Calculated properties

Q: What does r²SCAN give for an O atom (bonded to 1 In, 1 Ga and 1 Zn; 3.66 Å from the defect) at an O vacancy (charge 0; the missing O was bonded to 2 In and 1 Ga; nearest metals In at 1.4 Å, Ga at 1.7 Å, In at 2.2 Å, Ga at 3.7 Å and Ga at 3.7 Å) in a-InGaZnO4 (remark: such values missed their lab check; a learned potential made the glass)?
A: The ¹⁷O quadrupole coupling constant (C_Q) is 5.68 MHz and the EFG tensor asymmetry is 0.64.

Task: estimate the r²SCAN result for an O atom (bonded to 3 Ga at 1.85 to 1.95 Å) in amorphous Ga2O3 (defect-free, quenched sample 3) (remark: such values missed their lab check; a learned potential made the glass).
Answer: ¹⁷O quadrupole coupling constant (C_Q) 6.07 MHz and EFG tensor asymmetry 0.27

Task: estimate the HSE06 on r²SCAN geometries result for an O atom (bonded to 1 Ga and 3 Zn; to 1 Ga and 2 Zn without the defect; 2.94 Å from the defect) at an O vacancy holding two H (charge +2; as one H on metal and a hydroxyl; the missing O was bonded to 1 Ga and 3 Zn; nearest metals Ga at 1.7 Å, Zn at 2.0 Å, Zn at 2.1 Å, Zn at 2.4 Å and Ga at 3.3 Å) in amorphous 1:3:6 indium-gallium-zinc oxide (remark: such values missed their lab check; a learned potential made the glass; includes a lasting rearrangement of the glass).
Answer: ¹⁷O quadrupole coupling constant (C_Q) -3.46 MHz

Task: estimate the HSE06 on r²SCAN geometries result for an O atom (bonded to 2 Ga and 1 Zn at 1.81 to 2.12 Å) in amorphous 1:1:2 indium-gallium-zinc oxide (pristine structure from quench run 4) (remark: such values missed their lab check; a learned potential made the glass).
Answer: ¹⁷O quadrupole coupling constant (C_Q) -4.90 MHz

Task: estimate the r²SCAN result for an O atom (bonded to 1 In and 2 Ga at 1.85 to 2.15 Å) in amorphous 2:2:1 indium-gallium-zinc oxide (pristine structure from quench run 5) (remark: such values missed their lab check; a learned potential made the glass).
Answer: ¹⁷O quadrupole coupling constant (C_Q) 5.47 MHz and EFG tensor asymmetry 0.24

Q: What does LAK on r²SCAN geometries give for an O atom (bonded to 2 Ga and 1 Zn at 1.82 to 2.05 Å) in amorphous In-Ga-Zn oxide (In:Ga:Zn = 5:1:3) (defect-free, quenched sample 2) (remark: such values missed their lab check; a learned potential made the glass)?
A: The ¹⁷O quadrupole coupling constant (C_Q) is 5.38 MHz.

Task: estimate the LAK on r²SCAN geometries result for an O atom (bonded to 2 In and 1 Ga at 1.82 to 2.13 Å) in amorphous 3:1:2 indium-gallium-zinc oxide (pristine structure from quench run 3) (remark: such values missed their lab check; a learned potential made the glass).
Answer: ¹⁷O quadrupole coupling constant (C_Q) 4.23 MHz

Task: estimate the HSE06 on r²SCAN geometries result for an O atom (bonded to 3 Ga at 1.83 to 2.03 Å) in amorphous 1:2:1 indium-gallium-zinc oxide (pristine structure from quench run 2) (remark: such values missed their lab check; a learned potential made the glass).
Answer: ¹⁷O quadrupole coupling constant (C_Q) 5.45 MHz

Task: estimate the LAK on r²SCAN geometries result for an O atom (bonded to 2 Ga and 1 Zn; 2.87 Å from the defect) at an O vacancy (charge 0; the missing O was bonded to 2 Ga and 1 Zn; nearest metals Ga at 1.5 Å, Ga at 1.8 Å, Zn at 2.7 Å, Ga at 3.4 Å and Zn at 3.5 Å) in amorphous In-Ga-Zn oxide (In:Ga:Zn = 1:3:2) (remark: such values missed their lab check; a learned potential made the glass; the sign means little, as η is near 1).
Answer: ¹⁷O quadrupole coupling constant (C_Q) 3.60 MHz

Q: What does r²SCAN give for an O atom (bonded to 1 In and 2 Ga; 3.38 Å from the defect) at interstitial H (charge +1; as a hydroxyl; nearest metals In at 2.6 Å, Ga at 2.6 Å, In at 2.8 Å, In at 3.1 Å and In at 3.1 Å) in amorphous 3:2:1 indium-gallium-zinc oxide (remark: such values missed their lab check; a learned potential made the glass; includes a lasting rearrangement of the glass)?
A: The ¹⁷O quadrupole coupling constant (C_Q) is 6.06 MHz and the EFG tensor asymmetry is 0.24.

Q: What does HSE06 on r²SCAN geometries give for an O atom (bonded to 1 In and 3 Zn; 3.51 Å from the defect) at interstitial H (charge -1; as H on metal; nearest metals Zn at 1.7 Å, Zn at 1.7 Å, Zn at 2.9 Å, In at 2.9 Å and Zn at 3.1 Å) in amorphous indium zinc oxide with an atomic In:Zn ratio of 1:3 (remark: such values missed their lab check; a learned potential made the glass; usually not the lowest form at this charge)?
A: The ¹⁷O quadrupole coupling constant (C_Q) is 3.58 MHz.

Q: What does HSE06 on r²SCAN geometries give for an O atom (bonded to 2 In and 2 Zn; to 1 In and 2 Zn without the defect; 3.71 Å from the defect) at interstitial H (charge -1; as a hydroxyl; nearest metals Zn at 2.6 Å, In at 2.7 Å, In at 2.7 Å, In at 2.8 Å and Zn at 3.0 Å) in amorphous 2:1:2 indium-gallium-zinc oxide (remark: such values missed their lab check; a learned potential made the glass; metals trap two of the electrons, and in HSE06 such forms are almost never as stable as charge +1; includes a lasting rearrangement of the glass)?
A: The ¹⁷O quadrupole coupling constant (C_Q) is 4.17 MHz.